With time-dependent r2SCAN, we obtain for MoOs₃Si₄ [R3] a main peak position of the TDDFT energy-loss function of 24.1 eV. With time-dependent LDA, we obtain for zincblende AlP [F-43m] a main peak position of the TDDFT energy-loss function of 16.5 eV. With time-dependent r2SCAN, we obtain for Fe₂GeS₄ [Pnma] a main peak position of the TDDFT energy-loss function of 20.3 eV. With time-dependent r2SCAN, we obtain for Be₄N₇PSi₂ [C2] a main peak position of the TDDFT energy-loss function of 25.1 eV. With time-dependent r2SCAN, we obtain for B₃IrRe₆ [P6₃mc] a main peak position of the TDDFT energy-loss function of 29.2 eV. Calculations on CRe₈W [P3m1] with time-dependent r2SCAN yield a main peak position of the TDDFT energy-loss function of 28.4 eV. With time-dependent r2SCAN, we obtain for B₆Cr₂Ir [Cmcm] a main peak position of the TDDFT energy-loss function of 26.5 eV. Calculations on NTc₂ [P6₃/mmc] with time-dependent r2SCAN yield a main peak position of the TDDFT energy-loss function of 30.0 eV.